Q: What does hybrid DFT (HSE06) give for Cd2SiO4 (C2/m)?
A: The volume is 10.9 Å³/atom.